Calculated properties

Calculations on a surface Hf atom (bonded to 4 O, and to Cl of the adsorbate; 0.8 Å below the adsorbate-free surface's top heavy atom) beside intact adsorbed AlMe2Cl on bare m-HfO₂(001) surface (coverage = 0.95/nm2) with r²SCAN+rVV10 (remark: the surface is metastable, as it has a lower form; a bond of the surface opens) yield a shortest bond length Hf-O of 1.90 Å, a longest bond length Hf-O of 2.15 Å and a bond length Hf-Cl (to the adsorbate) of 2.46 Å.